Computed values

At the DFT (r2SCAN) level, amorphous InGaZnO$_4$ (quenching rate = 3 K/ps) with one O atom replaced by N (charge -1, as a nitride ion, with N bonded to Ga at 1.82 Å, Zn at 1.87 Å, In at 2.02 Å) (remark: a learned potential made the glass; in a larger cell the conduction band may take its electrons) shows a highest harmonic vibrational frequency of the defect atoms (host fixed) of 751 cm-1 and a Bader charge q$_{Bader}$ of that N of -1.51 e. At the DFT (r2SCAN) level, F at an interstitial site in amorphous Ga-Zn oxide (Ga:Zn = 1:2 at. ratio) (charge -1, as a fluoride ion, with F bonded to Zn at 1.98 Å, Zn at 2.09 Å, Zn at 2.13 Å) (remark: a learned potential made the glass) shows a highest harmonic vibrational frequency of the defect atoms (host fixed) of 359 cm-1 and a Bader charge q$_{Bader}$ of that F of -0.78 e. According to DFT (r2SCAN), the N_O defect in amorphous Ga$_2$O$_3$ (charge -1, as a nitride ion, with N bonded to Ga at 1.80 Å, Ga at 1.85 Å, Ga at 1.86 Å) (remark: a learned potential made the glass) has a highest harmonic vibrational frequency of the defect atoms (host fixed) of 778 cm-1 and a Bader charge q$_{Bader}$ of that N of -1.62 e. According to DFT (r2SCAN), one F atom replacing one O atom in amorphous In-Ga-Zn oxide (In:Ga:Zn atomic ratio 2:1:1) (charge +1, as a fluoride ion, with F bonded to In at 2.14 Å, In at 2.25 Å) (remark: a learned potential made the glass) has a highest harmonic vibrational frequency of the defect atoms (host fixed) of 351 cm-1 and a Bader charge q$_{Bader}$ of that F of -0.79 e. According to DFT (r2SCAN), interstitial Cl in amorphous In-Ga-Zn oxide (In:Ga:Zn = 5:1:6) (charge -1, as a chloride ion, with Cl bonded to Zn at 2.42 Å, Ga at 2.69 Å, Zn at 2.75 Å, In at 2.85 Å) (remark: a learned potential made the glass) has a highest harmonic vibrational frequency of the defect atoms (host fixed) of 214 cm-1 and a Bader charge q$_{Bader}$ of that Cl of -0.70 e. According to DFT (r2SCAN), F-doped amorphous Ga-Zn-O (one F_O, Ga:Zn = 1:5) (charge +1, as a fluoride ion, with F bonded to Zn at 2.05 Å, Zn at 2.06 Å, Zn at 2.06 Å) (remark: a learned potential made the glass) has a highest harmonic vibrational frequency of the defect atoms (host fixed) of 335 cm-1 and a Bader charge q$_{Bader}$ of that F of -0.79 e. At the DFT (r2SCAN) level, O interstitial in amorphous In-Ga-Zn-O (In:Ga:Zn = 3:2:1) (charge -2, as an oxide ion, with O bonded to Ga at 1.87 Å, Ga at 2.03 Å, In at 2.17 Å, In at 2.53 Å) (remark: a learned potential made the glass) shows a highest harmonic vibrational frequency of the defect atoms (host fixed) of 589 cm-1 and a Bader charge q$_{Bader}$ of that O of -1.32 e. At the DFT (r2SCAN) level, one F atom replacing one O atom in amorphous In-Ga-Zn oxide (In:Ga:Zn atomic ratio 1:3:6) (charge +1, as a fluoride ion, with F bonded to Ga at 2.00 Å, Zn at 2.08 Å, Zn at 2.28 Å) (remark: a learned potential made the glass) shows a highest harmonic vibrational frequency of the defect atoms (host fixed) of 355 cm-1 and a Bader charge q$_{Bader}$ of that F of -0.80 e.